r²SCAN+rVV10 gives ZrCl4 adsorbed on a full inhibitor layer of (dimethylamino)trimethylsilane (bound by SiMe3(NMe2) + H* → SiC3H9* + C2H7N; 2.8 per nm²), less one molecule per cell, on amorphous SiO2 with 4.1 OH per nm² (1.45 nm² cell) (remark: not checked against measurements; one patch of a glass that a learned potential made; the slab has a lower form) a molecular E_ads, negative for exothermic adsorption of -0.93 eV.